Within DFT (PBEsol), CaMgRh2N2 (P4/mmm) is found to have a cell volume per atom of 14.1 Å³ per atom.

RhClI$_2$ (C2/m, #12) was studied in r2SCAN+D3(BJ)-ATM (remark: doubtful), where its low-frequency dielectric constant equals 7.4.

CuZrGe (P-62m, #189) was studied in MACE-MPA-0 (machine-learned potential) (remark: without LO-TO splitting), where its highest optical phonon frequency at Γ equals 246 cm-1.

Within SCAN, MgSnTe2 (P3m1) is found to have a cell volume per atom of 34.1 Å³ per atom.